Calculated properties

[HSE06] InGa2Al3As6 in R3, Sn substituting for As (site 3 of 4), 1 in 24: computed largest energy gap near the Fermi level = 1.270 eV, computed HOMO-LUMO energy gap ΔE_HL = 0.000 eV
[r²SCAN] WAlO4 in C2/m, magnesium replacing tungsten (MgW), dopant: Mg, 25%: unit-cell edge length a = 9.070 angstrom, b-axis lattice constant = 5.846 angstrom, cell length c = 4.535 angstrom, mean dopant-site bond length (CN = 6) = 2.073 angstrom, per-atom volume change ΔV/V_0 = 1.227 %
[PBEsol] HfMoFe4 in F-43m, neutral molybdenum-on-hafnium antisite (MoHf), 24-atom supercell: mean outward NN displacement Δr around the defect = -0.055 angstrom, maximum displacement of a host atom from its unrelaxed position = 0.152 angstrom
[PET-OMat-S (machine-learned potential)] Ga3Al3P4Sb2 in Cm, neutral aluminum monovacancy (VAl) (site 3 of 3), pure-element reservoirs, 36-atom supercell: formation energy = 2.5 eV
[r²SCAN+D3(BJ)-ATM] In3Al3P2As4 in P3m1, neutral P-on-As antisite (site 4 of 4), 48-atom cell, from the pure elements: formation energy = -0.2 eV
[PBEsol] BaMgCu in P4/nmm: second-order elastic constant C33 = 17.76 GPa, second-order elastic constant C44 = 13.03 GPa, Poisson's ratio (Voigt–Reuss–Hill average) = 0.250, polycrystalline longitudinal sound velocity = 2.783 km/s, v_t (polycrystal) = 1.608 km/s, Debye temperature from elastic constants = 174.3 K
[HSE06] CsNa2H2F in Immm, (010) slab, film thickness 11.5 Å: z_max − z_min of the slab's atomic positions = 9.509 angstrom, minimum interatomic distance = 2.166 angstrom
[HSE06] TlHCl2 in P2_1/m, 2D sheet, thickness 1 layer: computed minimum direct band gap = 4.322 eV
[LDA] SnGe2Si3C2 in Pm: N(E) within ~0.4 eV of E_F = 0.246 states/eV per atom
[PBEsol] Cu2GeS2Se in Imm2, zinc replacing copper (ZnCu), site fraction 1/10: N(E) within ~0.4 eV of E_F = 0.127 states/eV per atom
[r²SCAN] orthorhombic tungstia in Pbcn, ruthenium replacing tungsten (RuW), site fraction 1/8 (remark: doubtful): maximum local spin moment = 0.895 μB
[HSEsol] VPtGa in I4mm, (110) slab, film thickness 7.8 Å: computed band gap = 0.0 eV
[HSE06] BaPt2Al2 in P4/nmm, (100) slab, film thickness 8.9 Å: E_vac − E_F = 3.3 eV
[r²SCAN] double perovskite strontium iron rhenium oxide in I4/m, (100) slab, film thickness 8.3 Å (remark: doubtful): maximum local spin moment = 3.648 μB
[PBEsol] Mg5CdHg2Se8 in Cm: atomic volume = 27 Å³ per atom
[PET-OMat-S (machine-learned potential)] Mg3RhAg in Cmcm, neutral rhodium monovacancy (VRh), pure-element reservoirs, 30-atom supercell: formation energy = 1.2 eV